DFT results

formula & case & method & remark & defect transition level (0/-1) above EV of In0.5Ga0.5As [eV] \\
\hline
As dangling bond backed by one each of As, Ga and In, with O in the As position, near the interface of Al2O3 on As-terminated In0.5Ga0.5As(001) & 1.3 Å inside In0.5Ga0.5As from interface 2, where its bottom As-terminated (001) surface meets Al2O3 & HSE06 hybrid DFT & one site in one model; the defect moves or rebonds away from this site; this method missed its lab check & 0.24 \\